Calculations on GaAlAg2O4 (P2/m) with LAK (remark: doubtful: it includes the strain energy of another functional's geometry) yield an enthalpy of mixing ΔH_mix from the R-3m end members AgGaO2 and AgAlO2 of 7.702 meV atom⁻¹.